DFT results

Formula & Symmetry & System & Functional & Remark & Result \\
\hline
elementary step SiH$_3$CH$_3$* → SiH$_2$CH$_3$* + H* on the Si termination of tetragonal WSi$_2$(112) at 16.9 nm⁻² F precoverage & - & slab area 1.24 × 10⁻¹⁴ cm² per cell & harmonic transition-state theory on rev-vdW-DF2 & this method missed its lab check on clean surfaces' barriers; the layer has a lower arrangement that the search missed; the surface itself rearranges; counts from the reactant's rearranged layer; the top may be too high, as its layer is in a higher form than the reactant's; may include a further rebuilding of the surface & log10 of the reactive sticking probability at 300 °C, assuming no blocking by the layer -17.4 \\
amorphous indium gallium zinc oxide with an atomic ratio of In:Ga:Zn = 2:3:1 & - & O atom (neighbours In at 2.02 Å (which has 4 O), In at 2.08 Å (6 O), In at 2.18 Å (6 O)), quenched structure 4, no defects, broadening of 1 eV, energy axis shifted so the ZnO peak matches experiment & LAK with a full core hole on r2SCAN geometries & such values missed their lab check; a learned potential made the glass & O K-edge onset energy (σ = 0.25 Mb) 530.91 eV; normalized first moment of the O K-edge XAS spectrum over 528–548 eV 538.39 eV; energy of the 1st of 4 peaks in the oxygen K-edge X-ray absorption spectrum 533.1 eV; O K-edge photoabsorption peak location (no. 2 of 4) 537.7 eV; position of the 3rd of 4 oxygen K-edge X-ray absorption peaks 540.3 eV; O K-edge XAS peak position (4th of 4 peaks) 545.2 eV \\
a-Ga-Zn-O (cation ratio Ga:Zn = 1:2) & - & O atom (bonded to 2 Ga and 1 Zn; 2.81 Å from the defect) at interstitial H (charge +1; as a hydroxyl; nearest metals Ga at 2.4 Å, Zn at 2.4 Å, Zn at 2.5 Å, Zn at 2.9 Å and Zn at 3.0 Å) & DFT (r2SCAN) & such values missed their lab check; a learned potential made the glass; includes a lasting rearrangement of the glass & C_Q(¹⁷O) 3.89 MHz; quadrupole asymmetry parameter η 0.51 \\
Ni$_2$Al$_3$ & P-3m1 & Sb replacing Ni, Δμ$_i$ ≤ 0 and vacancy E$_f$ ≥ 0 as the only bounds on the rich limits, no limits from other compounds & RPBE on r2SCAN geometries & not checked against measurements; may not be converged with the cell's size & dissolution energy of Sb from bulk Sb (Ni-rich) 3.37 eV; dissolution energy of Sb from bulk Sb (Al-rich) 1.88 eV \\
SiH$_3$N(CH$_3$)$_2$(ads) → SiH$_2$N(CH$_3$)$_2$(ads) + H(ads) on tetragonal MoSi$_2$(112) (Si termination, Si precoverage 16.9 nm⁻²) & - & slab area 1.24 × 10⁻¹⁴ cm² per cell & RPBE//rev-vdW-DF2 & the layer has a lower arrangement that the search missed; the surface itself rearranges; the layer rearranges into a lower form than its reference; it binds differently on the clean surface & transition-state destabilisation relative to the clean surface, both energies referenced to the gas (positive = less stable) 0.68 eV \\
ZrSiO$_4$ & I4$_1$/amd & Ru replacing Si, Δμ$_i$ = 0 for all elements, relative to the elemental phases & hybrid DFT (HSE06) & a hybrid suits this metal reservoir poorly; not checked against measurements & E$_{form}$ (E$_F$ at midgap) 8.43 eV; thermodynamically stable charge state at E$_F$ = E$_{VBM}$ + E$_g$/2 0.00 e; energy of formation for net charge +2 with the electron chemical potential at the VBM 4.68 eV; energy of formation for net charge +1 with the electron chemical potential at the VBM 6.01 eV; energy of formation for net charge 0 with the electron chemical potential at the VBM 8.43 eV; energy of formation for net charge -1 with the electron chemical potential at the VBM 12.10 eV \\
clean IrO$_2$(110) & - & etch step *OH + *OH → *O + H2O(g) (H2O forming from OH and a neighbouring OH; once the site has reacted with 2 HCl), periodic surface cell, 1.20 nm² in area & transition-state theory on rev-vdW-DF2//r2SCAN+rVV10 & not checked against measurements; the initial surface may have a lower form; the products lie above the transition state & log10[k(25 °C)/s⁻¹] for crossing the barrier -25.9; log10[k(250 °C)/s⁻¹] for crossing the barrier -8.7; log10[k(600 °C)/s⁻¹] for crossing the barrier 0.5 \\
hydroxylated h-La$_2$O$_3$(0001) with 10.0 OH/nm² & - & reaction O-Ta(NtBu)(NEt2)2* + H2O → O-Ta(NtBu)(NEt2)(OH)* + HNEt2 (co-reactant's ligand exchange; following O-H* + Ta(NtBu)(NEt2)3 → O-Ta(NtBu)(NEt2)2* + HNEt2; the grafted Ta is bonded to one O and one OH of the surface), slab model with a 1.20 nm² lateral cell & RPBE//r2SCAN+rVV10 & r2SCAN+rVV10 missed its lab check on barriers; the barrier may be largely the molecule's release from another site & barrier height referenced to the adsorbed state 0.46 eV; TS energy vs. separated reactants 0.25 eV; reverse barrier height with respect to the products in their adsorbed state 0.39 eV; E$_a$,overall incl. desorption (largest energy increase from any state to a later one) 0.46 eV \\
clean (101)-oriented anatase-type TiO$_2$ surface & - & Mo atom (bonded to 6 F, and to O of the surface) of intact adsorbed MoF6, 0.86 nm⁻² coverage & r2SCAN on r2SCAN+rVV10 geometries & at best metastable, as a reacted form is lower; less sure, as electrons probably drifted into a level that the hole pulls down & q$_{Bader}$(Mo) with the core hole (hole charge included) 2.80 e; extra electrons in the adsorbate's Bader volumes with the core hole relative to the ground state (overestimate of charge transfer) 0.62 \\
decomposition of surface-bound Ir(cyclo-CCHCHCHCH)(CH$_2$CHCHCH$_2$) to adsorbed Ir(CH$_2$CHCHCH$_2$) and adsorbed cyclo-CCHCHCHCH on iridium (100) & - & - & r2SCAN+rVV10//rev-vdW-DF2 & the same calculation in rev-vdW-DF2 missed its lab check; an adsorbate's ring lies on the surface, and has nearly left its metal & barrier height from the adsorbed reactant to the transition state 0.78 eV \\
a-In-Zn-O (cation ratio In:Zn = 2:1) & - & Zn atom (neighbours O at 2.05, 2.10, 2.10 and 2.23 Å; H at 1.70 Å; nearest metal Zn at 2.80 Å; 1.7 Å from the defect) at an O vacancy holding one H (charge -1; as H on metal; the missing O was bonded to 2 In and 1 Zn; nearest metals In at 1.4 Å, In at 2.0 Å, Zn at 3.1 Å, Zn at 3.2 Å and In at 3.7 Å) & HSE06 ΔSCF on r2SCAN geometries & not checked against measurements; a learned potential made the glass; metals trap two of the electrons, and in HSE06 such forms are almost never as stable as charge +1; includes a lasting rearrangement of the glass; without the cell's charged background, about 0.2 eV higher per unit of positive charge & core-electron binding energy shift ΔCEBE of Zn 2p from the Zn mean in the defect-free film 0.23 eV \\
hydroxylated α-Al2O3(0001), with 15.3 bridging OH per nm² & - & band of the skeletal bend at C bonded to three C and Ru (the lower in wavenumber of 2 such; one mode per cell) at the reacting site after the step O-H* + Ru(EtCp)2 → O-Ru(EtCp)* + EtCpH, 1.4 nm² cell & DFT (PBEsol) & such values missed their lab check in r2SCAN+rVV10; the product may have lower forms & harmonic frequency ω 577 cm⁻¹ \\
amorphous In-Ga-Zn oxide (In:Ga:Zn = 3:1:1) & - & O atom (bonded to 4 In; 2.72 Å from the defect) at interstitial H (charge -1; as H on metal; nearest metals Ga at 1.8 Å, In at 1.9 Å, Zn at 3.0 Å, In at 3.4 Å and In at 3.4 Å) & LAK on r2SCAN geometries & such values missed their lab check; a learned potential made the glass; usually not the lowest form at this charge & C_Q(¹⁷O) 2.33 MHz \\
ordered Hf$_{0.5}$Zr$_{0.5}$O$_2$ & Pc & C–Ta complex ($\mathrm{C_{O}}$–$\mathrm{Ta_{Hf}}$), polar orthorhombic phase, Hf and Zr in alternate (001) planes, charge -3, at a 4-fold site of O, C1 symmetry, atom: the defect's C, with 1 Ta, 2 Zr, 1 Hf and 1 O as neighbours & DFT (r2SCAN) & - & largest wavenumber from the one-atom partial Hessian (rest of the lattice frozen) 809 cm⁻¹; single-atom vibrational frequency along the axis of intermediate stiffness with all other atoms frozen 670 cm⁻¹; single-atom vibrational frequency in the softest direction with all other atoms frozen 628 cm⁻¹ \\
silicon in-diffusion at Cu(100) & - & 1.7 Si atoms/nm² coverage, out of the favoured surface site into the favoured site 2.15 to 4.3 Å below the surface & r2SCAN+rVV10 on rescaled rev-vdW-DF2 geometries & not checked against measurements; a whole plane shifted sideways, so it may depend on the slab's size; the saddle leads to a state with a displaced host atom & overall activation energy (no ZPE) 2.92 eV \\
amorphous indium gallium zinc oxide with an atomic ratio of In:Ga:Zn = 1:3:6 & - & Zn atom (bonded to 4 O; 2.50 Å from the defect) at interstitial H (charge +1; as a hydroxyl; nearest metals Zn at 2.3 Å, Zn at 2.4 Å, Zn at 2.5 Å, Zn at 2.6 Å and In at 2.8 Å) & LAK on r2SCAN geometries & such values missed their lab check; a learned potential made the glass; includes a lasting rearrangement of the glass & ⁶⁷Zn quadrupolar coupling constant C_Q -21.6 MHz \\
O vacancy near the o-HfO$_2$(100)/a-Al$_2$O$_3$ interface & - & 0.7 Å into the amorphous Al2O3 from interface 1, total charge +1, reaction: H in the O vacancy → the vacancy + H on a nearby anion & hybrid DFT (HSE06) & one path at one site in one model; an end point may not be fully relaxed; not checked against measurements & E$_a$,fwd 3.53 eV \\
polar α-In$_2$Se$_3$-type monolayer In$_2$S$_3$ carrying a GaSe-type AlTe monolayer on top & - & 1×1 to 1×1 matching with the polar layer strained, dipole pointing at GaSe-type AlTe on the fourfold side & r2SCAN+rVV10 & not checked against measurements & interlayer E$_{bind}$ 14.95 meV/Å^2; vertical distance between the nearest atomic planes of adjacent layers 3.200 angstrom; electric potential of the vacuum above relative to the vacuum below 1.670 V; electron transfer from the polar layer to GaSe-type AlTe -4.19 ×10¹² cm⁻² \\
amorphous In-Ga oxide (In:Ga = 1:1) & - & O atom (neighbours In at 2.03 Å (which has 5 O), In at 2.09 Å (6 O), In at 2.12 Å (5 O)), defect-free, quenched sample 5, 1 eV broadening, energy scale calibrated to ZnO's measured peak & r2SCAN with a full core hole & such values missed their lab check; a learned potential made the glass & O K-edge XAS peak position (5th of 5 peaks) 546.6 eV \\
splitting of surface-bound SiH$_3$Cl into surface-bound SiH$_2$Cl and one hydrogen adatom on the Si termination of C54-TiSi$_2$(111) precovered with C$_6$H$_6$ at an areal density of 1.7 nm⁻² & - & slab area 1.82 × 10⁻¹⁴ cm² per cell & rev-vdW-DF2 & this method missed its lab check on clean surfaces' barriers & E$_a$ of the reverse step, with the products adsorbed apart as the reference 0.53 eV; transition-state energy relative to the gas-phase reactant -0.51 eV \\
C on the O site of an amorphous Al$_2$O$_3$ film stacked between Ru(0001) electrodes & - & N = 10.5×10¹³ cm⁻², a-Al$_2$O$_3$ site coordinated to 3 Al, 8.7 Å from the electrode's outermost plane at interface 1 & hybrid DFT (HSE06) & one site in one model; the defect moves or rebonds away from this site; includes another atom's leaving its site; includes a false magnetism of the electrode & equilibrium defect charge state at the electrode's Fermi level 0.00 e; defect-to-electrode electron transfer (Bader charge analysis) 0.02; nearest-neighbor distance of the C atom, to O 1.540 angstrom; net Bader charge of the C atom -1.73 e \\
Pd_1 on Ta(100) & - & - & transition-state theory on RPBE with r2SCAN+rVV10's prefactor & the same calculation in r2SCAN+rVV10 missed its lab check on barriers & adatom hop rate per path along the easy diffusion direction at 25 °C 3.7e-05 s⁻¹; adatom hop rate per path along the easy diffusion direction at 100 °C 0.089 s⁻¹; adatom hop rate per path along the easy diffusion direction at 250 °C 640 s⁻¹; adatom hop rate per path along the easy diffusion direction at 400 °C 87000 s⁻¹ \\
diffusion of the pair of substitutional Cu and a vacancy on Ta sites along the (11-22) twin boundary in WC-type TaN & - & - & RPBE & not checked against measurements & migration barrier along [11-2-3] 2.62 eV \\
monoclinic HfO2 & P21/c & Si on Hf's site next to Zr on Hf's site, charge 0 & DFT (r2SCAN) & such values missed their lab check & O 1s binding energy shift relative to defect-free bulk in the initial-state approximation (single atom 3.0 Å from the defect centre) -0.71 eV; oxygen 1s initial-state core-level shift (CLS) in binding energy with respect to the pristine crystal, for the one atom with the lower value among 2 inequivalent types 3.1 Å from the center of the defect -0.70 eV; initial-state O 1s core-level binding energy shift relative to the pristine crystal for an atom 3.1 Å from the defect center (higher value of 2 inequivalent site types at that distance) 0.04 eV; O 1s binding energy shift relative to defect-free bulk in the initial-state approximation (single atom 3.2 Å from the defect centre) -0.11 eV; O 1s binding energy shift relative to defect-free bulk in the initial-state approximation (single atom 3.3 Å from the defect centre) 0.55 eV; O 1s binding energy shift relative to defect-free bulk in the initial-state approximation (single atom 3.9 Å from the defect centre) 0.00 eV \\